alpha-Al$_{2}$O$_{3}$, P$_\text{O}$, charge 0, spin 1/2, about C2 symmetry, nucleus: Al with 5 O at 1.78 to 2.12 Å and 1 P at 2.12 Å, 2.12 Å from the atom with the most spin, mean of 2 alike / PBEsol on HSE06 geometries / ²⁷Al C$_{Q}$: -17.3 MHz / atomic spin population (Voronoi partitioning): 0.006 electrons